Calculated properties

We ran PET-OMAD-S (machine-learned potential) on NbW2Ta2 in I4mm, #107 and found that its G_VRH is 54.07 GPa, its Young's modulus (Voigt–Reuss–Hill average) is 149.3 GPa, its elastic stiffness c11 is 287.6 GPa, its elastic stiffness c12 is 172.2 GPa, its elastic stiffness c13 is 167.8 GPa and its elastic stiffness c33 is 283.5 GPa.
We ran MACE-MPA-0 (machine-learned potential) on ordered Mg0.5Hg0.5S in C2/m, #12 and found that its G_VRH is 14.46 GPa, its Young's modulus (Voigt–Reuss–Hill average) is 38.04 GPa, its νH is 0.316, its aggregate compressional wave velocity VP is 3.182 km/s, its speed of sound (shear waves, polycrystal) is 1.652 km/s and its Debye temperature from elastic constants is 194.6 K.